Within r²SCAN+rVV10, cubic SnBa2SbO6 in Fm-3m is found to have a bulk modulus of 153 GPa. triclinic Th2Pt3PdSe8 in P-1 was studied in r²SCAN+rVV10, where its bulk modulus equals 81 GPa. Within r2SCAN, orthorhombic NiCo2B in Pnma is found to have a bulk modulus of 235 GPa. triclinic Be4HgI10 in P1 was studied in r2SCAN, where its bulk modulus equals 4 GPa. triclinic K2Cu3Se4O12 in P-1 was studied in r²SCAN+U, where its bulk modulus equals 23 GPa. Within r2SCAN, tetragonal Al2BeS4 in I-4 is found to have a bulk modulus of 60 GPa. Sc3Os4In in Im-3m was studied in r2SCAN, where its bulk modulus equals 185 GPa. cubic NbAu3Te4 in P-43m was studied in r²SCAN+rVV10, where its bulk modulus equals 34 GPa.